DFT results

## gaseous [CoBr2]2
PBE0-D3(BJ) results
remark: a ground state's spin is unsure
smallest Co-Br interatomic distance, central atom to ligand: 2.239 Å
largest Co-Br separation between central Co and a ligand Br: 2.413 Å
IAO partial charge of the central Co atom: 1.10 e
atoms-in-molecules (AIM) charge of the central Co atom: 1.05 e
interatomic distance between the two central atoms: 3.196 Å